First-principles data

1. tetragonal Ti<sub>3</sub>Ni<sub>4</sub>Bi<sub>4</sub> (I-42m): HSE06 theoretical energy gap 0.66 eV
2. orthorhombic MgPtO<sub>3</sub> (Cmcm): HSE06 theoretical energy gap 3.33 eV